Computed values

| Crystal | System | Method | Remark | C_Q (e²qQ/h) of ⁷¹Ga [MHz] |
|---|---|---|---|---|
| InGaZnO₄ (amorphous, low density, 5.53 g/cm³) | Ga atom (bonded to 4 O; to 5 O without the defect; 3.81 Å from the defect) at an O vacancy holding one H (charge -1; as H on metal; the missing O was bonded to 1 In and 2 Ga; nearest metals Ga at 1.6 Å, In at 2.3 Å, Ga at 2.6 Å, Zn at 3.5 Å and Ga at 3.5 Å) | HSE06 on r2SCAN geometries | such values missed their lab check; a learned potential made the glass; metals trap two of the electrons, and in HSE06 such forms are almost never as stable as charge +1; includes a lasting rearrangement of the glass | -17.4 |